Cu (No. 225), manganese as a solute on the (111) face, stepped (557) surface, no reconstruction, close-packed A steps separated by 12.4 Å terraces, one topmost-layer Cu replaced by Mn every 7.6 Å along the bottom of the step / RPBE on rescaled PBEsol geometries / magnetic moment of Mn 3.9 μB